Computed values

## InAlSb₂ in #115
M06-SX results
calculated band gap: 1.3 eV

## CdZn3Te4 in Pm, on the lattice of MgZn3Te4
HSE06 results
calculated band gap: 2.0 eV